Hf0.5Zr0.5O2 + 6.25 at.% Ce (cation basis), orthorhombic Pbca, antipolar, clamped to the polar phase's (111) plane at -1% biaxial strain, in its own lowest orientation, one quasi-random Hf15Zr15Ce2O64 cell by r2SCAN+rVV10 (remark: not checked against measurements) -> shortest pseudocubic lattice parameter 5.034 Å, median of the three pseudocubic lattice parameters 5.072 Å, longest cell edge in the pseudocubic setting 5.238 Å